compound & system & functional & remark & calculated change in E_g due only to the lattice strain from the dopants [eV] \\
\hline
GaAs (F-43m) with B on 3.12% of the Ga sites (6.9×10²⁰ cm⁻³) & periodic array of neutral dopants, at the undoped r2SCAN lattice & DFT-r2SCAN & not checked against measurements & 0.115 \\